Calculated properties

## Ba₂AuBi [Fm3̄m, cubic]
r2SCAN+rVV10 results
formation energy: -1.03 eV per atom

## CoPd2Te2 [Ibam]
r2SCAN results
formation energy: -0.23 eV per atom

## double perovskite Sr₂InTaO₆
PBE results
formation energy: -2.67 eV per atom

## CsMo₃S₃ [P6₃/m, hexagonal]
r2SCAN results
formation energy: -0.98 eV per atom

## MnGa₂S₄ [I4̄, tetragonal]
PBE results
formation energy: -0.67 eV per atom

## KAuBi [P6₃/mmc, hexagonal]
r2SCAN results
formation energy: -0.33 eV per atom

## TiCo₂As [Fm3̄m, cubic]
r2SCAN results
formation energy: -0.30 eV per atom

## VMnNi₂As₂ [P4̄m2, tetragonal]
r2SCAN results
formation energy: -0.39 eV per atom